{"compound": "SnPtTh", "space_group": "F-43m", "method": "r2SCAN+rVV10", "bulk modulus B [GPa]": 121}